Ba2Y2S5 (space group C2/m) | r²SCAN | energy of formation: -2.40 eV per atom
BaSc2Sn3 (space group P-1, triclinic) | r²SCAN | volume: 29.7 Å³ per atom